LAK run on Mg2SnSe4 in Fd-3m, cubic finished: ΔEf = -0.9 eV per atom